With PET-OMat-S (machine-learned potential), we obtain for rutile GeO2 in P42/mnm (+2% biaxial strain in the (001) plane, other dimensions held) an energy relative to the unstrained cell of 8.526 meV/atom and a mean in-plane stress, positive in tension of 6.496 GPa.
With AM05, we obtain for SnSi<sub>7</sub> in #215 (+1% biaxial strain parallel to (001)) (remark: doubtful: the gap is so narrow that the bands may be crossed or inverted) a calculated band gap of 0.05 eV.